La3Cu28ScO48 (R3) was studied in r2SCAN+U, where its magnetic moment equals 0.00 μB per atom. Within r2SCAN+rVV10, BaLaO (P4/nmm, #129) (remark: the magnetic order is undecided) is found to have a magnetic moment of 0.23 μB per atom. C3Nb2Ti2 (C2/m, #12) was studied in DFT (r2SCAN), where its magnetic moment equals 0.00 μB per atom. Within r2SCANh, CaHg7Zn24S32 (Cm) is found to have a magnetic moment of 0.00 μB per atom.